r²SCAN+rVV10 gives the reaction TiCl2* → TiCl* + Cl* (further dissociation; following TiCl4 → TiCl3* + Cl* and then TiCl3* → TiCl2* + Cl*; the grafted Ti is bonded to four Co of the surface) on clean (0001) surface of Co (A = 0.84 nm² per surface cell) a d(Ti–Cl) at the TS (bond cleaved) of 3.22 Å and a lower bound on the imaginary frequency of the transition state of 75 cm⁻¹.